Computed values

[GW (G0W0@PBE)] tetragonal PbHfBa2O6 [No. 123]: calculated minimum direct band gap = 1.519 eV
[PBE] monoclinic VAlCd4O8 [No. 10]: calculated minimum direct band gap = 0.429 eV